[r²SCAN+rVV10] silanol-terminated SiO2(101) in the α-cristobalite structure, αOH = 4.9 OH/nm² (single silanols only), reaction O-MoCl4* + H2O2 → O-MoCl3(OOH)* + HCl (co-reactant's ligand exchange; following O-H* + MoCl5 → O-MoCl4* + HCl; the grafted Mo is bonded to one O of the surface), slab model with a 1.63 nm² lateral cell (remark: not checked against measurements; other bonds change too): reaction energy from separated reactants to separated products = -0.05 eV, reaction energy ΔE, separated reactants → adsorbed products (before desorption) = -0.59 eV, desorption energy of the volatile product = 0.54 eV
[r²SCAN+rVV10//rev-vdW-DF2] reaction Hf(CH3O)(MeCp)2(CH3)(g) + 1/3 Si3H8(g) → HfSi(s) + 2 cyclo[C(CH2)CHCHCHCH](g) + HCHO(g) + 7/3 H2(g) + CH4(g) (remark: this method missed its lab check, putting depositions too far uphill): reaction energy without zero-point or thermal corrections = 5.49 eV, reaction free energy at 200 °C with each gas at 1 bar = 1.83 eV, reaction free energy at 300 °C with each gas at 1 bar = 1.17 eV, reaction free energy at 400 °C with each gas at 1 bar = 0.52 eV
[RPBE//rev-vdW-DF2] NiCl2* + Zn* -> NiCl* + ZnCl* on Ni (111) (remark: this method puts whole depositions too far uphill): energy change of the surface reaction, each species adsorbed on its own = -0.14 eV
[ωB97M-V//ωB97X-D3(BJ)] gas-phase dissociation Cu(NH3)⁻ (in loosely held pieces) → Cu⁻ + NH3 (remark: not checked against measurements): energy change on dissociation at 0 K = 0.23 eV
[RPBE] diffusion of O along the Σ3 (112) symmetric tilt grain boundary with a [1-10] tilt axis in bcc Ta (remark: the same calculation in r2SCAN missed its lab check): activation energy for migration of interstitial O along [1-10] = 1.29 eV, activation energy for migration of interstitial O along [11-1] = 1.27 eV
[rev-vdW-DF2] reaction SiH3N(CH3)2* → N(CH3)2* + SiH3* on Si-terminated tetragonal MoSi2(112) precovered with 3.6 (Cp) per nm², slab area 1.65 × 10⁻¹⁴ cm² per cell (remark: this method missed its lab check on clean surfaces' barriers; the layer rearranges into a higher form than its reference, and a lower one may exist; the search may have missed a lower arrangement of the layer; it binds differently on the clean surface; the clean surface's cell may differ in width): ETS(covered) − ETS(clean), both relative to the gas phase = 1.90 eV
[r²SCAN+rVV10] freestanding (011)-oriented monoclinic Hf0.5Zr0.5O2 (P21/c) thin film with a thickness of 8 cation layers, hafnium and zirconium occupying alternate planes, 1 HCl added to each face of the 38 Å² cell (remark: not checked against measurements; sensitive to the arrangement of H): ECN of cation layer 1 from the higher-vacuum-level face = 5.8, ECN of cation layer 2 from the higher-vacuum-level face = 6.7, ECN of cation layer 3 from the higher-vacuum-level face = 6.8, ECN of cation layer 4 from the higher-vacuum-level face = 6.7, ECN of cation layer 5 from the higher-vacuum-level face = 6.7, ECN of cation layer 6 from the higher-vacuum-level face = 6.8
[DFT-r2SCAN] In-doped MgZnO2 (Pmc2₁) with 3.12% of the Zn sites replaced by In (6.6×10²⁰ cm⁻³), ordered alloy host at its undoped r2SCAN lattice constants, with a periodic neutral impurity array (remark: not checked against measurements): mean Δa/a0 (free cell) = 0.244 %, relaxed-cell strain along a = 0.233 %, strain along the b axis on full cell relaxation = 0.270 %, (c − c₀)/c₀ expected on cell optimisation = 0.228 %, ratio of linear lattice strain to dopant concentration, ε/N = 3.68 Å3, calculated lattice-strain component of ΔEg upon doping = -0.023 eV
[DFT-r2SCAN] titanium aluminide (P4/mmm), interstitial argon (Ar_i) diffusion, at the energy maximum along the 3D migration pathway, 3 Ti and 3 Al around Ar, host Al pushed off regular sites (remark: run without spin, though r2SCAN would give the crystal moments; rough, from a coarse k-mesh): relaxation volume ΔV_rel = 28.0 Å3
[HSE06 on r²SCAN geometries] amorphous ternary oxide containing gallium and zinc in a mole ratio of 2 to 1, O atom (bonded to 3 Ga; 3.71 Å from the defect) at an O vacancy holding one H (charge +1; as H on metal; the missing O was bonded to 3 Ga; nearest metals Ga at 1.6 Å, Ga at 2.7 Å, Ga at 3.2 Å, Ga at 3.4 Å and Zn at 3.4 Å) (remark: such values missed their lab check; a learned potential made the glass): ¹⁷O quadrupole coupling constant (C_Q) = 6.06 MHz
[DD-r²SCAN] beta-Ga2O3 (C2/m), K on Ga's site, on the Ga site with 4 O neighbours at a mean 1.84 Å, net spin 4 μB at charge +2 and 3 μB at charge +1, in a metastable form at charge +1 (remark: the same atoms are lower as another defect; the spin is unsure; such barriers missed their lab check, and real ones can be far lower): Marcus electron-capture barrier, q = +2 = 1.92 eV
[rev-vdW-DF2] bare Ag(111), ordered monolayer of the thiol C12H23F3S (R-SH → RS* + ½ H2, R = 12,12,12-trifluorododecyl), 3.47 molecules per nm², 1 per cell (remark: without the metal adatoms that real thiolates bind): number of gauche defects in the chains = 0 per cell, average number of bonds to the surface = 2 per molecule, mean bond length between adsorbate S and surface Ag = 2.51 Å
[RPBE//rev-vdW-DF2] SiH4* → SiH3* + H* step on Si-terminated t-WSi2(112) at a CH3 precoverage of 4.8 nm⁻², slab area 1.24 × 10⁻¹⁴ cm² per cell (remark: the saddle is mainly another motion than the bond's breaking; the reactant is unbound in this method, so this means little): barrier height from the adsorbed reactant to the transition state = 1.35 eV
[HSE06 on r²SCAN geometries] Mn-substituted Si3Ge (P-4m2, 2.08% of Si atoms replaced, dopant density 7.5×10²⁰ cm⁻³), long-range-ordered alloy, q = 0 dopant with periodic images, nearest neighbors 2 Si and 2 Ge, r2SCAN lattice of the undoped host, site point group mm2, no SOC (remark: not checked against measurements; another form is close in energy, and other methods may prefer it; its carriers are neither clearly free nor bound): shift of the conduction band minimum on doping, referenced to the host atomic cores = 0.066 eV, band-unfolding weight of the CBM state = 93 %, Mn character at the bottom of the conduction band = 1.8 %
[rev-vdW-DF2] otherwise hydrogen-terminated Si(110) surface, band of the bend of SiH bonded to three Si (4 modes per cell) beside the reacting site before the step PH3(g) → PH2* + H* (at two bonded surface atoms (bare Si and bare Si)), computational cell 1.3 nm² in area: intensity-weighted average harmonic wavenumber = 603 cm^-1
[DFT-PBEsol] β-silicon carbide, Y_Si center, charge state +1, 2 unpaired electrons (remark: from a small supercell, whose images affect the defect strongly): d(Y–C) for the 3 closest C atoms = 2.21 Å, Y–C bond-stretching force constant (3 nearest C neighbours) = 9.2 eV/Å², distance between Y and its 4th closest C neighbour = 2.22 Å, k_stretch(Y–C) for the 4th nearest C = 10.1 eV/Å²